{"formula": "a-In-Ga-O (cation ratio In:Ga = 2:1)", "case": "O atom (bonded to 3 In and 1 Ga; 2.94 Å from the defect) at an O vacancy holding one H (charge +1; as H on metal; the missing O was bonded to 4 In; nearest metals In at 2.1 Å, In at 2.1 Å, In at 2.4 Å, In at 2.5 Å and Ga at 3.4 Å)", "xc": "r2SCAN", "remark": "such values missed their lab check; a learned potential made the glass", "¹⁷O QCC (C_Q) [MHz]": 3.28, "electric field gradient asymmetry parameter": 0.53}
{"formula": "a-In-Ga-O (cation ratio In:Ga = 1:1)", "case": "O atom (bonded to 2 In and 1 Ga at 1.86 to 2.18 Å), defect-free quenched configuration #6", "xc": "LAK on r²SCAN geometries", "remark": "such values missed their lab check; a learned potential made the glass", "¹⁷O QCC (C_Q) [MHz]": 5.23}
{"formula": "non-crystalline InGaZnO₄ formed by cooling at 3 kelvin per picosecond", "case": "O atom (bonded to 1 In, 1 Ga and 1 Zn; 3.56 Å from the defect) at an O vacancy with one H 2.1 Å away (charge -1; as H on metal; the missing O was bonded to 2 In, 1 Ga and 1 Zn; the metals nearest to the vacant site are In at 1.3 Å, In at 2.1 Å, Ga at 2.3 Å, Zn at 2.7 Å and Ga at 3.4 Å)", "xc": "LAK on r²SCAN geometries", "remark": "such values missed their lab check; a learned potential made the glass; metals trap two of the electrons, and in HSE06 such forms are almost never as stable as charge +1", "¹⁷O QCC (C_Q) [MHz]": 4.76}
{"formula": "non-crystalline In₂O₃", "case": "O atom (bonded to 4 In; 3.69 Å from the defect) at interstitial H (charge -1; as H on metal; nearest metals In at 1.8 Å, In at 2.0 Å, In at 2.9 Å, In at 3.1 Å and In at 3.1 Å)", "xc": "r2SCAN", "remark": "such values missed their lab check; a learned potential made the glass; usually not the lowest form at this charge; includes a lasting rearrangement of the glass", "¹⁷O QCC (C_Q) [MHz]": 1.53, "electric field gradient asymmetry parameter": 0.82}
{"formula": "amorphous multicomponent oxide with In, Ga and Zn cations in a mole ratio of 3:2:1", "case": "O atom (bonded to 2 In and 2 Ga; 2.94 Å from the defect) at an O vacancy holding two H (charge 0; as two H on metals; the missing O was bonded to 1 In and 2 Ga; nearest metals Ga at 2.1 Å, In at 2.1 Å, Ga at 2.4 Å, Ga at 3.2 Å and In at 3.7 Å)", "xc": "HSE06 on r²SCAN geometries", "remark": "such values missed their lab check; a learned potential made the glass", "¹⁷O QCC (C_Q) [MHz]": -2.81}
{"formula": "amorphous multicomponent oxide with In, Ga and Zn cations in a mole ratio of 2:1:3", "case": "O atom (bonded to 2 In and 2 Zn; 3.58 Å from the defect) at an O vacancy with one H 2.2 Å away (charge -1; as H on metal; the missing O was bonded to 1 Ga and 2 Zn; the metals nearest to the vacant site are In at 1.6 Å, In at 1.8 Å, Ga at 2.5 Å, Zn at 2.6 Å and Zn at 3.2 Å)", "xc": "r2SCAN", "remark": "such values missed their lab check; a learned potential made the glass; the structure isn't a minimum in HSE06; metals trap two of the electrons, and in HSE06 such forms are almost never as stable as charge +1; includes a lasting rearrangement of the glass", "¹⁷O QCC (C_Q) [MHz]": 1.61, "electric field gradient asymmetry parameter": 0.31}
{"formula": "a-Ga-Zn-O (cation ratio Ga:Zn = 1:1)", "case": "O atom (bonded to 1 Ga and 3 Zn; 2.84 Å from the defect) at an O vacancy holding one H (charge -1; as H on metal; the missing O was bonded to 2 Ga and 1 Zn; nearest metals Ga at 1.7 Å, Ga at 2.0 Å, Zn at 2.2 Å, Ga at 3.6 Å and Ga at 3.6 Å)", "xc": "HSE06 on r²SCAN geometries", "remark": "such values missed their lab check; a learned potential made the glass; metals trap two of the electrons; the sign means little, as η is near 1", "¹⁷O QCC (C_Q) [MHz]": 2.91}
{"formula": "amorphous In-Ga oxide (In:Ga = 1:2)", "case": "O atom (bonded to 1 In and 2 Ga; 2.83 Å from the defect) at interstitial H (charge +1; as a hydroxyl; nearest metals Ga at 2.4 Å, In at 2.6 Å, In at 2.7 Å, In at 2.9 Å and Ga at 3.1 Å)", "xc": "r2SCAN", "remark": "such values missed their lab check; a learned potential made the glass; the sign means little, as η is near 1", "¹⁷O QCC (C_Q) [MHz]": -4.53, "electric field gradient asymmetry parameter": 0.97}
{"formula": "amorphous multicomponent oxide with In, Ga and Zn cations in a mole ratio of 1:1:2", "case": "O atom (bonded to 3 In and 1 Zn; 3.98 Å from the defect) at interstitial H (charge +1; as a hydroxyl; nearest metals Zn at 2.4 Å, Zn at 2.6 Å, Zn at 2.8 Å, Ga at 2.9 Å and In at 3.0 Å)", "xc": "LAK on r²SCAN geometries", "remark": "such values missed their lab check; a learned potential made the glass; includes a lasting rearrangement of the glass", "¹⁷O QCC (C_Q) [MHz]": 1.68}
{"formula": "a-In-Zn-O (cation ratio In:Zn = 2:1)", "case": "O atom (bonded to 1 In and 2 Zn; 3.18 Å from the defect) at interstitial H (charge -1; as a hydroxyl; nearest metals Zn at 2.4 Å, In at 2.6 Å, In at 2.7 Å, Zn at 2.8 Å and In at 2.9 Å)", "xc": "HSE06 on r²SCAN geometries", "remark": "such values missed their lab check; a learned potential made the glass; it may ionize in a larger cell; metals trap two of the electrons, and in HSE06 such forms are almost never as stable as charge +1; includes a lasting rearrangement of the glass", "¹⁷O QCC (C_Q) [MHz]": 1.77}
{"formula": "amorphous multicomponent oxide with In, Ga and Zn cations in a mole ratio of 2:1:2", "case": "O atom (bonded to 1 In, 1 Ga and 2 Zn; 3.90 Å from the defect) at interstitial H (charge +1; as a hydroxyl; nearest metals Zn at 2.5 Å, Zn at 2.5 Å, Ga at 2.5 Å, In at 2.7 Å and In at 3.2 Å)", "xc": "LAK on r²SCAN geometries", "remark": "such values missed their lab check; a learned potential made the glass", "¹⁷O QCC (C_Q) [MHz]": 2.20}
{"formula": "amorphous multicomponent oxide with In, Ga and Zn cations in a mole ratio of 1:2:1", "case": "O atom (bonded to 1 In, 1 Ga and 1 Zn; 3.26 Å from the defect) at an O vacancy holding one H (charge +1; as H on metal; the missing O was bonded to 1 In, 1 Ga and 1 Zn; nearest metals Ga at 1.8 Å, Zn at 2.3 Å, In at 2.6 Å, Ga at 3.2 Å and Zn at 3.3 Å)", "xc": "LAK on r²SCAN geometries", "remark": "such values missed their lab check; a learned potential made the glass", "¹⁷O QCC (C_Q) [MHz]": 4.65}
{"formula": "amorphous multicomponent oxide with In, Ga and Zn cations in a mole ratio of 5:1:3", "case": "O atom (of a hydroxyl; neighbours Ga at 1.87 Å (which has 4 O), In at 2.18 Å (5 O); H at 0.990 Å; 0.99 Å from the defect) at interstitial H (charge +1; as a hydroxyl; nearest metals In at 2.5 Å, Ga at 2.5 Å, Zn at 2.9 Å, In at 2.9 Å and In at 3.1 Å)", "xc": "r2SCAN", "remark": "such values missed their lab check; a learned potential made the glass; includes a lasting rearrangement of the glass", "¹⁷O QCC (C_Q) [MHz]": 4.82, "electric field gradient asymmetry parameter": 0.77}
{"formula": "a-In-Ga-O (cation ratio In:Ga = 3:1)", "case": "O atom (bonded to 3 In and 1 Ga; 2.55 Å from the defect) at interstitial H (charge -1; as H on metal; nearest metals In at 1.8 Å, In at 2.1 Å, In at 2.3 Å, In at 2.8 Å and In at 3.5 Å)", "xc": "HSE06 on r²SCAN geometries", "remark": "such values missed their lab check; a learned potential made the glass; usually not the lowest form at this charge", "¹⁷O QCC (C_Q) [MHz]": 2.63}
{"formula": "a-Ga-Zn-O (cation ratio Ga:Zn = 1:2)", "case": "O atom (bonded to 2 Ga and 1 Zn; 3.85 Å from the defect) at an O vacancy with one H 2.6 Å away (charge -1; as H on metal; the missing O was bonded to 4 Zn; the metals nearest to the vacant site are Zn at 1.5 Å, Zn at 1.6 Å, Zn at 1.8 Å, Zn at 2.1 Å and Zn at 3.5 Å)", "xc": "r2SCAN", "remark": "such values missed their lab check; a learned potential made the glass; metals trap two of the electrons, and in HSE06 such forms are almost never as stable as charge +1", "¹⁷O QCC (C_Q) [MHz]": 5.20, "electric field gradient asymmetry parameter": 0.59}
{"formula": "amorphous In-Ga-Zn oxide (In:Ga:Zn = 2:3:1)", "case": "O atom (bonded to 2 Ga and 1 Zn; 3.03 Å from the defect) at interstitial H (charge -1; as H on metal; nearest metals Zn at 1.7 Å, Zn at 2.0 Å, In at 2.4 Å, In at 2.8 Å and Ga at 3.6 Å)", "xc": "r2SCAN", "remark": "such values missed their lab check; a learned potential made the glass; usually not the lowest form at this charge; includes a lasting rearrangement of the glass", "¹⁷O QCC (C_Q) [MHz]": 4.45, "electric field gradient asymmetry parameter": 0.76}
{"formula": "amorphous multicomponent oxide with In, Ga and Zn cations in a mole ratio of 3:1:1", "case": "O atom (bonded to 2 In and 1 Zn; 3.45 Å from the defect) at an O vacancy (charge 0; the missing O was bonded to 2 In and 2 Zn; nearest metals Zn at 1.6 Å, Zn at 1.8 Å, In at 1.8 Å, In at 2.5 Å and Zn at 3.7 Å)", "xc": "LAK on r²SCAN geometries", "remark": "such values missed their lab check; a learned potential made the glass", "¹⁷O QCC (C_Q) [MHz]": 4.02}
{"formula": "amorphous In-Zn oxide (In:Zn = 5:1)", "case": "O atom (bonded to 4 In; 2.60 Å from the defect) at an O vacancy with one H 2.8 Å away (charge -1; as H on metal; the missing O was bonded to 3 In; the metals nearest to the vacant site are In at 1.5 Å, In at 1.9 Å, In at 2.3 Å, In at 2.8 Å and In at 3.4 Å)", "xc": "r2SCAN", "remark": "such values missed their lab check; a learned potential made the glass; metals trap two of the electrons, and in HSE06 such forms are almost never as stable as charge +1", "¹⁷O QCC (C_Q) [MHz]": 2.56, "electric field gradient asymmetry parameter": 0.52}
{"formula": "amorphous multicomponent oxide with In, Ga and Zn cations in a mole ratio of 5:1:6", "case": "O atom (bonded to 2 In, 1 Ga and 1 Zn; 3.40 Å from the defect) at an O vacancy with one H 2.0 Å away (charge -1; as H on metal; the missing O was bonded to 1 In, 1 Ga and 1 Zn; the metals nearest to the vacant site are Zn at 1.6 Å, Ga at 1.7 Å, In at 2.3 Å, Zn at 3.4 Å and In at 3.4 Å)", "xc": "LAK on r²SCAN geometries", "remark": "such values missed their lab check; a learned potential made the glass; it may ionize in a larger cell; metals trap two of the electrons, and in HSE06 such forms are almost never as stable as charge +1", "¹⁷O QCC (C_Q) [MHz]": 2.13}
{"formula": "amorphous In-Zn oxide (In:Zn = 1:2)", "case": "O atom (neighbours Zn at 1.97 Å (which has 4 O), In at 2.07 Å (5 O), Zn at 2.10 Å (5 O), Zn at 2.41 Å (4 O); 2.37 Å from the defect) at an O vacancy (charge +2; the missing O was bonded to 2 In and 2 Zn; nearest metals Zn at 2.3 Å, Zn at 2.3 Å, In at 2.7 Å, In at 3.0 Å and Zn at 3.0 Å)", "xc": "r2SCAN", "remark": "such values missed their lab check; a learned potential made the glass", "¹⁷O QCC (C_Q) [MHz]": 3.24, "electric field gradient asymmetry parameter": 0.02}
{"formula": "amorphous multicomponent oxide with In, Ga and Zn cations in a mole ratio of 1:1:4", "case": "O atom (bonded to 2 In and 2 Zn; 3.00 Å from the defect) at interstitial H (charge -1; as H on metal; nearest metals Zn at 1.7 Å, In at 2.0 Å, Zn at 2.8 Å, In at 3.3 Å and Zn at 3.4 Å)", "xc": "HSE06 on r²SCAN geometries", "remark": "such values missed their lab check; a learned potential made the glass; usually not the lowest form at this charge", "¹⁷O QCC (C_Q) [MHz]": 3.46}
{"formula": "non-crystalline Ga₂O₃", "case": "O atom (bonded to 3 Ga; 3.41 Å from the defect) at an O vacancy (charge +2; the missing O was bonded to 3 Ga; nearest metals Ga at 2.4 Å, Ga at 2.5 Å, Ga at 2.7 Å, Ga at 3.1 Å and Ga at 3.7 Å)", "xc": "HSE06 on r²SCAN geometries", "remark": "such values missed their lab check; a learned potential made the glass; includes a lasting rearrangement of the glass", "¹⁷O QCC (C_Q) [MHz]": -5.12}
{"formula": "a-Ga-Zn-O (cation ratio Ga:Zn = 5:1)", "case": "O atom (bonded to 2 Ga and 1 Zn; 4.00 Å from the defect) at interstitial H (charge -1; as H on metal; nearest metals Ga at 1.7 Å, Ga at 1.9 Å, Ga at 2.7 Å, Ga at 3.3 Å and Ga at 3.4 Å)", "xc": "r2SCAN", "remark": "such values missed their lab check; a learned potential made the glass; usually not the lowest form at this charge", "¹⁷O QCC (C_Q) [MHz]": 6.14, "electric field gradient asymmetry parameter": 0.34}
{"formula": "amorphous Ga-Zn oxide (Ga:Zn = 1:5)", "case": "O atom (bonded to 1 Ga and 3 Zn at 1.89 to 2.08 Å), defect-free, quenched sample 5", "xc": "LAK on r²SCAN geometries", "remark": "such values missed their lab check; a learned potential made the glass", "¹⁷O QCC (C_Q) [MHz]": -2.95}
{"formula": "amorphous In-Zn oxide (In:Zn = 1:5)", "case": "O atom (bonded to 1 In and 3 Zn; 2.91 Å from the defect) at an O vacancy holding two H (charge 0; as two H on metals; the missing O was bonded to 2 In and 2 Zn; nearest metals Zn at 1.9 Å, In at 2.2 Å, In at 2.5 Å, Zn at 2.7 Å and Zn at 3.6 Å)", "xc": "HSE06 on r²SCAN geometries", "remark": "such values missed their lab check; a learned potential made the glass", "¹⁷O QCC (C_Q) [MHz]": -2.16}
{"formula": "a-In-Zn-O (cation ratio In:Zn = 1:3)", "case": "O atom (bonded to 1 In and 3 Zn; 2.85 Å from the defect) at an O vacancy with one H 3.7 Å away (charge -1; as H on metal; the missing O was bonded to 4 Zn; the metals nearest to the vacant site are Zn at 1.3 Å, Zn at 1.7 Å, Zn at 1.7 Å, Zn at 2.8 Å and In at 3.3 Å)", "xc": "LAK on r²SCAN geometries", "remark": "such values missed their lab check; a learned potential made the glass; it may ionize in a larger cell; metals trap two of the electrons, and in HSE06 such forms are almost never as stable as charge +1; includes a lasting rearrangement of the glass", "¹⁷O QCC (C_Q) [MHz]": 2.19}
{"formula": "a-In-Ga-O (cation ratio In:Ga = 1:5)", "case": "O atom (of a hydroxyl; neighbours Ga at 1.96 Å (which has 5 O), In at 2.13 Å (6 O); H at 0.989 Å; 0.99 Å from the defect) at interstitial H (charge +1; as a hydroxyl; nearest metals Ga at 2.5 Å, Ga at 2.6 Å, In at 2.7 Å, Ga at 3.2 Å and Ga at 3.4 Å)", "xc": "HSE06 on r²SCAN geometries", "remark": "such values missed their lab check; a learned potential made the glass; includes a lasting rearrangement of the glass", "¹⁷O QCC (C_Q) [MHz]": 7.09, "electric field gradient asymmetry parameter": 0.60}
{"formula": "amorphous In-Ga-Zn oxide (In:Ga:Zn = 4:1:1)", "case": "O atom (bonded to 2 In and 2 Zn; 2.21 Å from the defect) at interstitial H (charge -1; as a hydroxyl; nearest metals Zn at 2.3 Å, In at 2.6 Å, In at 2.6 Å, Zn at 2.9 Å and In at 3.0 Å)", "xc": "LAK on r²SCAN geometries", "remark": "such values missed their lab check; a learned potential made the glass; it may ionize in a larger cell; metals trap two of the electrons, and in HSE06 such forms are almost never as stable as charge +1", "¹⁷O QCC (C_Q) [MHz]": 1.60}
{"formula": "a-In-Zn-O (cation ratio In:Zn = 1:1)", "case": "O atom (bonded to 3 In; 2.49 Å from the defect) at an O vacancy (charge +2; the missing O was bonded to 4 In; nearest metals In at 2.3 Å, In at 2.5 Å, In at 2.7 Å, In at 2.8 Å and Zn at 3.1 Å)", "xc": "LAK on r²SCAN geometries", "remark": "such values missed their lab check; a learned potential made the glass; includes a lasting rearrangement of the glass", "¹⁷O QCC (C_Q) [MHz]": 5.66}
{"formula": "a-Ga-Zn-O (cation ratio Ga:Zn = 2:1)", "case": "O atom (neighbours Ga at 1.82 Å (which has 4 O), Zn at 1.92 Å (4 O), Zn at 1.94 Å (5 O); 2.74 Å from the defect) at interstitial H (charge -1; as H on metal; nearest metals Ga at 1.6 Å, Ga at 2.7 Å, Zn at 2.8 Å, Zn at 3.0 Å and Ga at 3.0 Å)", "xc": "LAK on r²SCAN geometries", "remark": "such values missed their lab check; a learned potential made the glass; usually not the lowest form at this charge; includes a lasting rearrangement of the glass", "¹⁷O QCC (C_Q) [MHz]": 3.66, "electric field gradient asymmetry parameter": 0.60}
{"formula": "amorphous multicomponent oxide with In, Ga and Zn cations in a mole ratio of 1:4:1", "case": "O atom (bonded to 3 Ga; 3.54 Å from the defect) at an O vacancy (charge 0; the missing O was bonded to 2 Ga and 1 Zn; nearest metals Zn at 1.3 Å, Ga at 1.5 Å, Ga at 2.9 Å, Ga at 3.2 Å and Ga at 3.3 Å)", "xc": "LAK on r²SCAN geometries", "remark": "such values missed their lab check; a learned potential made the glass", "¹⁷O QCC (C_Q) [MHz]": 4.86}
{"formula": "amorphous multicomponent oxide with In, Ga and Zn cations in a mole ratio of 1:3:2", "case": "O atom (bonded to 1 In and 3 Ga at 1.88 to 2.39 Å), defect-free quenched configuration #8", "xc": "LAK on r²SCAN geometries", "remark": "such values missed their lab check; a learned potential made the glass", "¹⁷O QCC (C_Q) [MHz]": 3.00}